First-principles data

compound & symmetry & method & heat of formation [eV/atom] \\
\hline
BaS4Tl2 & #66 & DFT (r2SCAN) & -0.93 \\
Cu2Pd2Sn & #107 & DFT (r2SCAN) & -0.16 \\
ordered Mg3In0.5Al0.5 & #38 & DFT-LDA & -0.03 \\
ordered Cd0.8Hg0.2Te & #82 & PET-OMAD-S (machine-learned potential) & -0.33 \\
NbO8VY2 & #82 & DFT (r2SCAN) & -3.41 \\
KRhS2 & P-3m1 & DFT (PBEsol) & -0.84 \\
CuIn4Ni3 & #229 & hybrid DFT (HSE06) & -0.16 \\
ordered Cd0.375Zn0.625O & #156 & SOGGA & -1.21 \\